Calculated properties

tetragonal Fe2NiTi [#123] | r2SCAN | real part of the dielectric constant at a wavelength of 633 nm: 4.7 | imaginary part of the dielectric function at 633 nm: 35
orthorhombic ClI2Pu [#71] | r2SCAN+rVV10 shifted to the HSE06 gap | long-wavelength refractive index: 1.93 | ε∞: 3.74 | optical constant n at 589 nm: 1.99 | zero-frequency electronic birefringence Δn(0): 0.187 | birefringence (λ = 589 nm): 0.227 | E_onset (direct absorption, α = 1/μm): 3.30 eV
Ca2Au15Sb2 [R-3m] | r2SCAN | ΔHf: -0.26 eV/atom
monoclinic C5H4NO3PSn [#14], Sn-119 Mossbauer data | r2SCAN+rVV10 | δIS (Sn, rel. to CaSnO3 or SnO2): 3.05 mm/s | quadrupole splitting ΔEQ of Sn: 1.97 mm/s | Sn-site Vzz: -23.8 ×10²¹ V/m² | η of the EFG at Sn: 0.08
orthorhombic Au3Mg2SnY3 [#38] | r2SCAN | interband contribution to ε2 at 3 eV: 12 | interband contribution to ε2 at 5 eV: 5.9
monoclinic InO6Sr2W [#14] | r2SCAN+U shifted to the HSE06 gap | index of refraction at 589 nm almost perpendicular to the ab-plane: 2.03 | nb(589 nm): 2.05 | refractive index at 589 nm for light polarized at 9° to a: 2.13
monoclinic AgAsHfO5 [#15] | HSE06 | calculated lowest direct bandgap: 3.71 eV | calculated band gap in the presence of spin-orbit coupling: 3.67 eV | calculated SOC-corrected minimum direct gap: 3.67 eV
double perovskite Ba2IrO6Y | r2SCAN | unscreened intraband plasma energy: 1.86 eV | energy of the lowest plasmon mode: 0.98 eV | above-plasmon transparency window width: 1.23 eV | αs (opaque sample): 79 % | luminous transmittance of a 10 nm thick film: 81 % | mean imaginary part of the interband dielectric function from 800 to 2500 nm: 0.26